Calculated properties

Q: What does GGA-PBEsol give for P substituting for O (site 4 of 4) in Re2MoO9 [Cmmm] (1 in 18)?
A: The DOS within ~0.4 eV of EF is 0.387 states/eV per atom.

Task: estimate the GGA-PBEsol result for a Mo-for-Ta substitution (MoTa) (site 2 of 2) in orthorhombic ordered Ta0.75Nb0.25C [Cmmm] (substitution level 1/12).
Answer: DOS within ~0.4 eV of EF 0.333 states/eV per atom

Task: estimate the GGA-PBEsol result for the neutral Ru vacancy (VRu) in rhombohedral RuSc [R-3m] (32-atom supercell at +2% (111) epitaxial strain).
Answer: DOS within ~0.4 eV of EF 0.851 states/eV per atom

Task: estimate the DFT-LDA result for a Sn-for-Al substitution (SnAl) in trigonal AlMoSi [P3212] (substitution level 1/9).
Answer: DOS within ~0.4 eV of EF 0.455 states/eV per atom

Task: estimate the GGA-PBE result for trigonal ZrTaHfN3 [P3m1].
Answer: DOS within ~0.4 eV of EF 0.355 states/eV per atom

Q: What does GGA-PBEsol give for neutral antisite Hf on the Ti sublattice (HfTi) (site 1 of 2) in monoclinic ordered Hf0.25Ti0.75N [C2/m] (supercell size: 32 atoms)?
A: The DOS within ~0.4 eV of EF is 0.388 states/eV per atom.

Task: estimate the GGA-PBEsol result for the neutral Zr vacancy (VZr) in orthorhombic ordered Zr0.5Ti0.5Si2 [Amm2] (supercell size: 30 atoms).
Answer: DOS within ~0.4 eV of EF 0.270 states/eV per atom

Task: estimate the GGA-PBEsol result for tetragonal Zr3Si [P42/n].
Answer: DOS within ~0.4 eV of EF 0.970 states/eV per atom

Task: estimate the RPBE result for a neutral N interstitial defect (N_i) in cubic Pd [Fm-3m] (supercell size: 27 atoms) (remark: doubtful).
Answer: DOS within ~0.4 eV of EF 1.365 states/eV per atom

Task: estimate the TPSS result for monoclinic TiZr2Hf2N5 [C2/m].
Answer: DOS within ~0.4 eV of EF 0.363 states/eV per atom

Task: estimate the LDA (VWN) result for Ta2N [P-31m].
Answer: DOS within ~0.4 eV of EF 0.365 states/eV per atom

Q: What does TPSS give for W4Co4B2AsP [Pm]?
A: The DOS within ~0.4 eV of EF is 0.631 states/eV per atom.

Task: estimate the DFT-LDA result for trigonal RuVTiC [P-3m1].
Answer: DOS within ~0.4 eV of EF 0.698 states/eV per atom

Q: What does rev-vdW-DF2 give for a neutral H interstitial defect (H_i) in hexagonal TaMoS4 [P-6m2] (supercell size: 24 atoms)?
A: The DOS within ~0.4 eV of EF is 0.247 states/eV per atom.

Q: What does GGA-PBEsol give for tetragonal ordered Zr0.5Ti0.5N [P4/mmm]?
A: The DOS within ~0.4 eV of EF is 0.402 states/eV per atom.

Task: estimate the GGA-PBE result for a Se-for-Sb substitution (SeSb) in trigonal Ga2InAs2Sb [P3m1] (substitution level 1/4).
Answer: DOS within ~0.4 eV of EF 0.120 states/eV per atom

Task: estimate the GGA-PBE result for monoclinic TiHfGe2Si2 [C2].
Answer: DOS within ~0.4 eV of EF 0.352 states/eV per atom

Task: estimate the GGA-PBEsol result for the neutral Fe vacancy (VFe) in filled skutterudite Fe4LaSb12 (supercell size: 34 atoms).
Answer: DOS within ~0.4 eV of EF 0.421 states/eV per atom

Task: estimate the DFT-LDA result for 1T-TiS2 (+3% biaxial strain in the (0001) plane).
Answer: DOS within ~0.4 eV of EF 0.231 states/eV per atom

Q: What does GGA-PBE give for AgPt [P4/mmm] (remark: doubtful)?
A: The DOS within ~0.4 eV of EF is 0.656 states/eV per atom.

Task: estimate the vdW-DF result for a Hf-for-Re substitution (HfRe) in tetragonal Re2Ta [I4/mmm] (substitution level 1/18) (remark: doubtful: the k-mesh, or the interpolation on it, may be too coarse).
Answer: DOS within ~0.4 eV of EF 0.627 states/eV per atom

Q: What does GGA-PBE give for the neutral C vacancy (VC) in rhombohedral ordered Hf0.5Zr0.5C [R-3m] (supercell size: 28 atoms)?
A: The DOS within ~0.4 eV of EF is 0.190 states/eV per atom.

Task: estimate the vdW-DF-cx result for a neutral Cu vacancy (site 6 of 6) in Cu6SeS5 [P3m1] (36-atom cell).
Answer: DOS within ~0.4 eV of EF 0.396 states/eV per atom

Q: What does GGA-PBEsol give for a neutral P interstitial in NbP [P-6m2] (36-atom cell)?
A: The DOS within ~0.4 eV of EF is 0.311 states/eV per atom.

Task: estimate the GGA-PBE result for Y substituting for La in tetragonal LaC2 [I4/mmm] (1 in 8).
Answer: DOS within ~0.4 eV of EF 0.335 states/eV per atom

Q: What does GGA-PBE give for A15 Nb3Ga [Pm-3n]?
A: The DOS within ~0.4 eV of EF is 1.257 states/eV per atom.

Task: estimate the SCAN result for Nb2CAs MAX phase.
Answer: DOS within ~0.4 eV of EF 0.334 states/eV per atom

Q: What does TPSS give for a Ta-for-Ti substitution (TaTi) in tetragonal AlTi4Si3 [I4/mmm] (Ta doping level: 25%)?
A: The DOS within ~0.4 eV of EF is 0.562 states/eV per atom.

Q: What does GGA-PBE give for an Al-for-Ge substitution (AlGe) in trigonal GeSi2C2Sn [P3m1] (substitution level 1/4)?
A: The DOS within ~0.4 eV of EF is 0.141 states/eV per atom.

Task: estimate the DFT-LDA result for rhombohedral InTi3O6 [R3].
Answer: DOS within ~0.4 eV of EF 0.696 states/eV per atom, spin polarization around the Fermi energy 22.93 % and largest on-site spin moment 0.530 Bohr magnetons

Task: estimate the GGA-PBEsol result for a Cl-for-N substitution (ClN) in rhombohedral Zr2CN [R-3m] (substitution level 1/7).
Answer: DOS within ~0.4 eV of EF 0.264 states/eV per atom

Task: estimate the PBEsol+D3(BJ) result for Al substituting for Si in Si4GeC3 [P-43m] (1 in 16).
Answer: DOS within ~0.4 eV of EF 0.190 states/eV per atom